First-principles data

* Co8Pd (I4/mmm): HSEsol (remark: doubtful: the cells may be in different spin or electronic states, so their differences needn't come from the stated change) volume 11.4 Å³/atom
* TaSi (Pnma), uniaxial strain ε = -0.5% along [001]: HSEsol+SOC volume 14.8 Å³/atom